formula	symmetry	system	theory	remark	theoretical E_g [eV]
orthorhombic Ga2InN3 (gallium indium nitride)	Immm	constrained to the Sc2InN3 lattice	PBEsol	-	0.0
monoclinic BaLaBiI8 (barium lanthanum bismuth iodide)	C2	-	PBEsol+D3(BJ)	-	1.1
tetragonal barium ferroniobate	P4/mmm	(110) plane strained biaxially by -3%, remaining dimensions unchanged	PBEsol	not the ground state	0.0
rhombohedral SnPbSi6 (tin lead silicide)	R3m	-	HSE06	doubtful: the k-points may have missed a band edge, or a crossing of bands	0.2